[hybrid DFT (HSE06)] AgNi2AsO6 in R3, neutral As interstitial (As_{i}), 40 atoms per supercell (remark: doubtful: a label or description may not fit the structure that was computed): maximum atomic displacement in the host lattice = 2.299 Å
[DFT (r2SCAN)] Y2ZnAl in Amm2, neutral Y interstitial (Y_{i}), 24 atoms per supercell: maximum atomic displacement in the host lattice = 0.808 Å